{"compound": "Ba15CuW7ReO40", "space_group": "Cm, no. 8", "method": "hybrid DFT (HSE06)", "average volume per atom [Å3/atom]": 15.3}
{"compound": "AgCu2SbS4", "space_group": "I-42m, no. 121", "method": "r2SCAN+rVV10", "elongation of the Wulff polyhedron": 1, "flatness of the Wulff polyhedron": 1.04, "percentage area of the main crystallographic form in the equilibrium habit [%]": 23, "mean specific surface energy of the Wulff polyhedron [J m⁻²]": 0.50, "ΔE_f (5 nm particle) [eV per atom]": -0.176, "particle sphericity from the Wulff construction": 0.97}
{"compound": "nickel gold oxide Ni9Au2O13", "space_group": "Pm, no. 6", "method": "DFT (r2SCAN)", "remark": "the magnetic order is undecided", "maximum local magnetic moment [μB]": 1.58, "saturation magnetization [T]": 0.03, "abs((N_↑ − N_↓)/(N_↑ + N_↓)) at E_F [%]": 37, "ferromagnetic stabilization energy relative to the lowest competing magnetic order [meV per magnetic atom]": -82}
{"compound": "InAlSi2Se4S2", "space_group": "I4/mcm", "method": "r2SCAN+rVV10", "average volume per atom [Å3/atom]": 27.9}
{"compound": "Cu4In3Si4BS16", "space_group": "P-4, no. 81", "method": "DFT (r2SCAN)", "average volume per atom [Å3/atom]": 20.5}
{"compound": "Ge11RuSi12O48", "space_group": "C2, no. 5", "method": "DFT (r2SCAN)", "average volume per atom [Å3/atom]": 13.1}
{"compound": "Fe2Pd5", "space_group": "C2/c", "method": "DFT (r2SCAN)", "elongation of the Wulff polyhedron": 1.01, "flatness of the Wulff polyhedron": 1.04, "percentage area of the main crystallographic form in the equilibrium habit [%]": 18, "mean specific surface energy of the Wulff polyhedron [J m⁻²]": 1.66, "ΔE_f (5 nm particle) [eV per atom]": 0.060, "particle sphericity from the Wulff construction": 0.95}
{"compound": "CaLa4Si3O13", "space_group": "P-3, no. 147", "system": "(0001) face", "method": "DD-RSH-CAM, as a correction to r2SCAN+rVV10", "ionisation energy (DD-RSH-CAM) [eV]": 6.92, "depth of the DD-RSH-CAM conduction band minimum below the vacuum level [eV]": -1.05}